We ran r²SCAN+rVV10 on Tl3ScPu2Te6 in C2/m and found that its electron effective mass along a direction 5° from [100] is 6.2 m_0, its electron mass 5° off the ab-plane normal is 15 m_0 and its effective electron mass in the b direction is 16 m_0.